First-principles data

SCAN gives Ag1 O2 Rb1 [Cmcm] a heat of formation of -0.8 eV per atom.
SevenNet-l3i5+D3(BJ) (machine-learned potential) predicts that the (100) surface of Mg4NiO5 [C2/m] (12.8 Å film) has a surface energy σ of 3.4 J m-2.